Calculated properties

HfIn₂O₅, thin (001)-oriented layer, about 11 Å thick (on the ordered crystal's own axes), with Sc for the outermost In by PBEsol → computed band gap 2.93 eV